| Formula | System | Method | Remark | Core-level Al 2p3/2 binding-energy shift (relative to the substrate's own line) [eV] | Initial-state part of the Al 2p3/2 shift (relative to the substrate's own line) [eV] | Final-state (screening) part of the Al 2p3/2 shift (relative to the substrate's own line) [eV] |
|---|---|---|---|---|---|---|
| amorphous Al2O3 with 7.2 OH groups/nm² | surface Al atom (bonded to 5 O; 2.0 Å below the adsorbate-free surface's top heavy atom) beside reacted Ta(NMe2)5 (turned into C10H31N5Ta (with H from the slab, on O)), adsorbate coverage of 0.45 per nm² | r2SCAN ΔSCF on r2SCAN+rVV10 geometries | its lab check passed, but had no case like this; one small patch, and a learned potential made the glass; the surface is metastable, as it has a lower form; other products may be lower | 0.39 | 0.15 | 0.24 |